{"compound": "gas-phase dissociation BCl2(NHtBu)⁺ → BCl(NHtBu) + Cl⁺", "method": "ωB97M-V//ωB97X-D3(BJ)", "remark": "not checked against measurements", "energy change on dissociation at 0 K [eV]": 8.86}
{"compound": "the gas-phase dissociation PCl2(NEt2)⁻ → PCl(NEt2) + Cl⁻", "method": "ωB97M-V//ωB97X-D3(BJ)", "remark": "not checked against measurements", "energy change on dissociation at 0 K [eV]": 0.77}
{"compound": "gas-phase dissociation ZnMe(NHMe)⁺ → Zn(NHMe)⁺ + CH3", "method": "ωB97M-V//ωB97X-D3(BJ)", "remark": "not checked against measurements; a ground state's spin is unsure", "energy change on dissociation at 0 K [eV]": 3.16}
{"compound": "the gas-phase dissociation MoCl2(NCMe)⁺ (rearranged) → MoCl2 + MeCN⁺", "system": "NCMe: acetonitrile", "method": "ωB97M-V//ωB97X-D3(BJ)", "remark": "not checked against measurements; unsure, as CCSD(T) disagrees", "energy change on dissociation at 0 K [eV]": 6.05}